Q: What does r2SCAN+D3(BJ)-ATM+SOC give for the (010) surface of Ag3Cu4 (Cm) (6.9 Å film)?
A: The work function is 4.19 eV.

Task: estimate the HSE06 result for the (100) surface of NiIn3 (P42/mnm) (6.8 Å film).
Answer: calculated band gap 0.00 eV